DFT results

Task: estimate the DD-PBE0 result for O interstitial defect in amorphous In<sub>2</sub>O<sub>3</sub> (at a site where it rests at charge 0 as a peroxide ion, with O bonded to In at 2.15 Å, In at 2.40 Å, and O bonded to In at 2.20 Å, In at 2.23 Å, In at 2.26 Å, Fermi level at the conduction band minimum, against ½O2) (remark: a learned potential made the glass; not checked against measurements, and a related check on crystals missed; one site in one model).
Answer: formation energy in charge state 0 0.99 eV and formation energy in charge state -2 -0.36 eV

Task: estimate the HISS result for N on O's site in amorphous In-Zn oxide (In:Zn = 1:3) (at an O site originally bonded to Zn at 1.93 Å, Zn at 2.02 Å, Zn at 2.03 Å, In at 2.11 Å, Fermi level at the conduction band minimum, against ½N2 and ½O2) (remark: a learned potential made the glass; not checked against measurements, and a related check on crystals missed; a single hole may be bound too weakly; one site in one model).
Answer: formation energy in charge state 0 4.52 eV

Q: What does r2SCAN meta-GGA give for one added water molecule (whole or as two hydroxyls) in amorphous In-Ga-Zn oxide (In:Ga:Zn = 2:1:1) (at a site beside a void where it rests at charge 0 as two hydroxyls, with O bonded to Zn at 2.07 Å, In at 2.16 Å, In at 2.55 Å, and O bonded to Zn at 1.99 Å, In at 2.10 Å, Fermi level at the conduction band minimum, against water vapour) (remark: a learned potential made the glass; not checked against measurements, and a related check on crystals missed; without dispersion; one site in one model; includes a lasting rearrangement of the glass)?
A: The formation energy in charge state 0 is -1.27 eV.

Q: What does RPBE//rev-vdW-DF2 give for CH2OH adsorbed on Ru(0001) precovered with 1.3 PhEt per nm² (1.59 nm² cell, PhEt: ethylbenzene) (remark: the same calculation in rev-vdW-DF2 missed its lab check on clean surfaces)?
A: The formation energy taking CH<sub>4</sub>(g), H<sub>2</sub>O(g) and H<sub>2</sub>(g) as reference states is 1.89 eV.

Task: estimate the RPBE//rev-vdW-DF2 result for Al(CH<sub>3</sub>) adsorbed on the Al/Ni-terminated NiAl(110) surface (remark: the same calculation in rev-vdW-DF2 missed its lab check).
Answer: ΔE<sub>f</sub> (vs. Al(s), CH<sub>4</sub>(g), H<sub>2</sub>(g)) -0.04 eV

Task: estimate the r2SCAN meta-GGA result for substitutional F on the O site in amorphous In-Ga-O (In:Ga = 1:2) (at an O site originally bonded to Ga at 1.79 Å, Ga at 1.83 Å, Fermi level at the conduction band minimum, against ½F2 and ½O2) (remark: a learned potential made the glass; not checked against measurements; one site in one model).
Answer: formation energy in charge state +1 -0.70 eV and formation energy in charge state -1 -0.37 eV

Task: estimate the r2SCAN meta-GGA result for O interstitial in amorphous In-Ga-Zn-O (In:Ga:Zn = 2:3:1) (at a site where it rests at charge 0 as a peroxide ion, with O bonded to Ga at 1.93 Å, In at 2.18 Å, In at 2.41 Å, and O bonded to Ga at 2.04 Å, Ga at 2.25 Å, Fermi level at the conduction band minimum, against ½O2) (remark: a learned potential made the glass; not checked against measurements, and a related check on crystals missed; one site in one model).
Answer: formation energy in charge state 0 0.85 eV and formation energy in charge state -2 -1.27 eV

Q: What does RPBE//rev-vdW-DF2 give for cyclo[CCHCHCHCHCH] adsorbed on Mo/Si-terminated tetragonal MoSi2(110) (remark: the same calculation in rev-vdW-DF2 missed its lab check)?
A: The E<sub>form</sub> using CH<sub>4</sub> gas and H<sub>2</sub> gas as references is 8.00 eV.

Q: What does r2SCAN+rVV10//rev-vdW-DF2 give for CHCHCHCHC adsorbed on the N/Ti-terminated TiN(100) surface (remark: the same calculation in rev-vdW-DF2 missed its lab check)?
A: The E<sub>form</sub> using CH<sub>4</sub> gas and H<sub>2</sub> gas as references is 8.28 eV.

Task: estimate the HISS result for molecular N<sub>2</sub> trapped interstitially in an amorphous In/Ga/Zn oxide, In:Ga:Zn = 3:2:1 (void-adjacent site where it sits as molecular N<sub>2</sub> in charge state 0, one N bonded to Zn at 2.43 Å and the other to no metal, E<sub>F</sub> at the CBM, relative to N<sub>2</sub> gas) (remark: a learned potential made the glass; not checked against measurements; without dispersion; one site in one model).
Answer: formation energy in charge state 0 1.37 eV

Task: estimate the DD-PBE0 result for a substitutional nitrogen impurity (N_O) in amorphous In-Ga-Zn-O of composition In:Ga:Zn = 1:3:2 (O site with d(O–Ga) = 1.79 Å, d(O–Zn) = 1.94, 2.10 Å and d(O–In) = 2.41 Å in the defect-free cell, ε<sub>F</sub> at CBM, μ = ½E(N<sub>2</sub>) and ½E(O<sub>2</sub>)) (remark: a learned potential made the glass; not checked against measurements, and a related check on crystals missed; one site in one model).
Answer: formation energy in charge state -1 3.45 eV

Q: What does r2SCAN+rVV10//rev-vdW-DF2 give for AlH(Me-amd) adsorbed on Al-terminated θ-CuAl2(001) (Me-amd: N,N'-dimethylacetamidinate) (remark: the same calculation in rev-vdW-DF2 missed its lab check)?
A: The E<sub>form</sub> using solid Al and CH<sub>4</sub>, NH<sub>3</sub> and H<sub>2</sub> gases as references is 2.90 eV.